| formula | symmetry | case | functional | remark | formation energy [eV] |
|---|---|---|---|---|---|
| CaAg2GeSi | I4mm, no. 107 | neutral antisite Si on the Ge sublattice, 25-atom supercell, referenced to the pure elements | r2SCAN-L | doubtful: it includes the strain energy of another functional's geometry | 0.1 |